Simulation summary

Within r2SCAN+rVV10, the rhombohedral HgIn(01-12)/cubic TmMg(100) interface is found to have an ideal work of separation of 2.57 J/m2, a minimum atom–atom distance between film and substrate of 3.01 angstrom and a CPD of 0.88 eV.
the cubic CuCl(110)/rutile-type CoF2(100) interface was studied in r2SCAN+rVV10, where its ideal work of separation equals 0.22 J/m2, its minimum atom–atom distance between film and substrate equals 2.32 angstrom and its dipole potential step across the interface equals -0.22 eV.
Within r2SCAN+rVV10, the hexagonal NbB2(0001)/hexagonal Re(0001) interface is found to have an ideal work of separation of 5.52 J/m2, a minimum atom–atom distance between film and substrate of 2.62 angstrom and a CPD of -0.51 eV.
Within r2SCAN+rVV10, P-4m2 InGaP2(001) [zincblende (100)] on I-42d ZnSnAs2(100), fit 4 is found to have a work of separation W_sep of 2.09 J/m2, a d_min across the interface of 2.36 angstrom and a potential energy step across the interfacial dipole layer of 0.25 eV.